Calculated properties

GaAs, Ni$_{\mathrm{Ga}}$ center, q = -1, 2S = 2, no scattering by free electrons or holes by PBEsol (partly with r2SCAN force constants) + T-matrix and Boltzmann transport (remark: the same calculation in r2SCAN missed its lab check on dopants that give free carriers; the defect's scattering is probably a little low; leaves out scattering by the defect's spin or reorientation; from a small supercell, whose images affect the defect strongly; sensitive to a small gap between the defect's levels) -> threshold defect concentration (10% decrease in lattice thermal conductivity κ$_{lat}$, 300 K) 3.5e+18 cm⁻³, threshold defect concentration (50% decrease in lattice thermal conductivity κ$_{lat}$, 300 K) 9.3e+19 cm⁻³
complex of added oxygen and a trivalent silicon center (back-bonded to three C) near the interface in SiO$_2$-covered polar-face 4H-SiC, depth 0.8 Å in the 4H-SiC, SiO$_2$ on Si-face (0001), interface 1 by HISS (remark: one site in one model; the site was built around H, so may be tight; a lower structure may be missing; the passivant also bonds to other atoms; not checked against measurements) -> energy released on binding a free O atom, with the defect in charge state -1 both before and after 7.11 eV, E$_b$ vs. free O atom (E$_F$ = E$_v$ + E$_g$/2 in 4H-SiC, > 0 if bound) 5.25 eV, BE w.r.t. free O atom (positive = bound, E$_F$ at 4H-SiC CB edge) 7.11 eV
amorphous Al2O3 with 7.2 OH per nm², reaction O-[C3H9Si]* + HfCl4 → O-HfCl3* + [C3H9Si]Cl at a full inhibitor layer of (dimethylamino)trimethylsilane (bound by SiMe3(NMe2) + H* → SiC3H9* + C2H7N; 2.7 per nm²), less one molecule per cell,, 1.11 nm² cell, gas at 10 Pa by transition-state theory on r2SCAN+rVV10 (remark: not checked against measurements; one patch of a glass that a learned potential made; the slab has a lower form; with estimated vibrations) -> log10(net TOF / s⁻¹) at 150 °C, without competing reactions -8.6, log10(net TOF / s⁻¹) at 250 °C, without competing reactions -4.4, log10(net TOF / s⁻¹) at 350 °C, without competing reactions -1.7
InGaZnO$_4$ (P2/m), Hf$_{\mathrm{In}}$-Vac$_{\mathrm{Zn}}$ associate, Ga and Zn ordered in rows, charge 0, spin 1/2, on the In site with 6 O at a mean 2.19 Å, about C1 symmetry, nucleus: Hf with 7 O at 2.00 to 2.44 Å, part of the defect, 4.31 Å from the atom with the most spin by HSE06 (remark: this charge is never the stable one) -> net unpaired spin inside the atomic Voronoi polyhedron 0.000 electrons